Formula, Symmetry, Theory, "Energy of mixing ΔE_mix (reference states: AlN and GaN, both in space group F-43m) [meV/atom]"
CuAu-ordered Al0.5Ga0.5N, No. 115, MS0, -1.960